Calculated properties

amorphous InGaZnO<sub>4</sub> with a low mass density of 5.24 g cm⁻³, Zn atom (bonded to 4 O at 1.87 to 2.10 Å), defect-free quenched configuration #7 by LAK on r2SCAN geometries (remark: such values missed their lab check; a learned potential made the glass) => C_Q(⁶⁷Zn) -30.2 MHz